* BaSrTi2O6 (P4/mmm), +1.5% uniaxial strain along [001]: DFT (PBE) total energy per atom referenced to zero strain 1.936 meV atom⁻¹, uniaxial stress (tension positive) 3.407 GPa